formula; space group; case; theory; remark; result
SnSi₃O₈; Immm, no. 71; -; PBE; -; hole mass (harmonic mean over directions) 1.411 m_e
potassium copper manganese sulfide (KCu₃MnS₄); P-43m, no. 215; +1.5% (001) biaxial strain; PBEsol; -; "density 3.711 g/cm³; mean distance to the nearest neighbour 2.302 Å; shortest distance from Mn to its first shell of neighbours 2.159 Å; longest distance from Mn to its first shell of neighbours 2.159 Å; strain normal to the (001) plane -2.313 %"
In₂Ga₆Te₃Se₅; P3m1, no. 156; pressure: 0.5 GPa; vdW-DF-cx; -; volume 28.0 Å³/atom
tin bromide (SnBr₂); Pnma, no. 62; -1.2% (001) biaxial strain; rev-vdW-DF2; -; volume 30.7 Å³/atom
AlB₃P₄; P-43m, no. 215; under uniaxial strain of +1.5% in the [111] direction, other dimensions fixed; PBEsol; doubtful; mean electronic relative permittivity 10.09
α-Si₃N₄; -; +0.5% (0001) biaxial strain; PET-OMat-S (machine-learned potential); -; "energy relative to the unstrained cell 0.740 meV/atom; mean in-plane stress, positive in tension 2.239 GPa"
magnesium cadmium zinc selenide (MgCd₂ZnSe₄); I-4, no. 82; -; PET-OMAD-S+D3(BJ) (machine-learned potential); without LO-TO splitting; top optical phonon 303 cm-1
CuAu-ordered Ga₂PAs; P-4m2, no. 115; -3% (001) biaxial strain; PBEsol; -; volume 20.6 Å³/atom